Simulation summary

aqueous [TaBr(OH)4(H2O)] complex, distorted octahedral singlet complex | B3LYP-D4/C-PCM with no outer waters | interatomic distance between bonded tantalum and bromine atoms 2.742 Å | min. bond length (Ta-OH) 1.916 Å | longest Ta–OH bond length 1.924 Å | distance between tantalum and the coordinated water oxygen 2.315 Å